First-principles data

Within PBEsol (partly with r²SCAN force constants) + T-matrix and Boltzmann transport, calcium substituting for carbon (Ca_{C}) in beta-silicon carbide (charge state +3, 1 unpaired electron, off-center Ca, free-carrier scattering neglected, defect concentration 1×10²⁰ cm⁻³) (remark: the same calculation in r2SCAN missed its lab check on dopants that give free carriers; the defect's scattering is probably a little low; leaves out scattering by the defect's spin or reorientation; may not be converged in the phonon mesh; from a small supercell, whose images affect the defect strongly) is found to have a lattice thermal conductivity at 300 K (free paths limited by boundaries to 20 nm) of 24.7 W/(m K), a lattice thermal conductivity at 300 K (free paths limited by boundaries to 100 nm) of 46.5 W/(m K) and a lattice thermal conductivity at 300 K (free paths limited by boundaries to 1000 nm) of 70.4 W/(m K). Within r²SCAN + T-matrix and Boltzmann transport, magnesium substituting for silicon (Mg_{Si}) in zinc-blende Ge0.5Si0.5 (ordered host, 1×10²⁰ defects per cm³ in charge state -2, excluding free-carrier scattering) (remark: this method missed its lab check on dopants that give free carriers; the change in the bonds probably reaches beyond the atoms calculated; the real, disordered material conducts heat much less well) is found to have a lattice thermal conductivity at 300 K (with only the defect's mass change) of 127 W/(m K) and a lattice thermal conductivity at 300 K (with only the defect's force-constant change) of 49.3 W/(m K). Within r²SCAN + T-matrix and Boltzmann transport, a vacancy on O's site in ZnInGaO4 (indium gallium zinc oxide) [No. 160] (ordered configuration, O site (3 Ga, 1 Zn neighbors), charge state q = 0, n_def = 1 × 10²⁰ cm⁻³, direction-averaged) (remark: this method missed its lab check; the real, disordered material conducts heat much less well; a lower structure may have been missed; this charge state may not be the stable one) is found to have a lattice thermal conductivity at 300 K (free paths limited by boundaries to 20 nm) of 5.03 W/(m K), a lattice thermal conductivity at 300 K (free paths limited by boundaries to 100 nm) of 8.63 W/(m K) and a lattice thermal conductivity at 300 K (free paths limited by boundaries to 1000 nm) of 14.6 W/(m K). P on Al's site in wurtzite AlN [P63mc] (charge -2, P relaxed off the site, no free-carrier scattering, 1e20 defects/cm³) was studied in PBEsol (partly with r²SCAN force constants) + T-matrix and Boltzmann transport (remark: the same calculation in r2SCAN missed its lab check on dopants that give free carriers; the defect's scattering is probably a little low), where its lattice thermal conductivity at 300 K (perpendicular to c) equals 81.3 W/(m K) and its lattice thermal conductivity at 300 K (along c) equals 89.4 W/(m K).